Simulation summary

Crystal; Symmetry; Case; Theory; Remark; Isotropic ¹⁴N hfcc [MHz]; ¹⁴N dipolar HFCC A_dip (A∥ = A_iso + 2A_dip) [MHz]
wurtzite GaN; P63mc, #186; N-on-Ga antisite (N_Ga), charge -2, spin 1, about C1 symmetry, nucleus: N with 1 N at 1.27 Å and 1 Ga at 1.91 Å, part of the defect and with the most spin; r2SCAN on HSE06 geometries; "the state is in doubt; the ground state is unsure; in a test radical the isotropic part was over 25% off the all-electron value"; 48.8; -14.8